Calculated properties

NbW4Mo5 (P4/mmm) by PET-MAD-S 1.6 (machine-learned potential) -> cell volume per atom 16.1 Å3/atom
ZnCd3Hg2S6 (P1) by DFT (PBEsol) -> cell volume per atom 23.9 Å3/atom